Computed values

When a Zn atom (bonded to 4 O; 3.44 Å from the defect) at an O vacancy (charge +2; the missing O was bonded to 2 In and 2 Zn; nearest metals In at 2.1 Å, Zn at 2.6 Å, Zn at 2.6 Å, In at 2.7 Å and Zn at 3.2 Å) in amorphous In-Zn mixed oxide with a molar In-to-Zn ratio of 1:3 is calculated with DFT-r2SCAN (remark: not checked against measurements; a learned potential made the glass; includes a lasting rearrangement of the glass; without the cell's charged background, about 0.2 eV higher per unit of positive charge; with the core hole its sign may differ), the initial-state chemical shift of the Zn 1s binding energy from its mean in the defect-free film is 0.16 eV and the initial-state Zn 1s core-level binding energy shift relative to the same atom in the defect-free structure is 0.06 eV. When a single Mo adatom on α-cristobalite SiO2(101) with 4.9 NH2 per nm² (unreacted adsorbed state) is calculated with rev-vdW-DF2 (remark: the same calculation in r2SCAN+rVV10 missed its lab check; the surface is metastable, as it has a lower form), the energy gain on adsorption of an isolated atom, E(slab) + E(free atom) − E(adatom/slab) is 0.50 eV.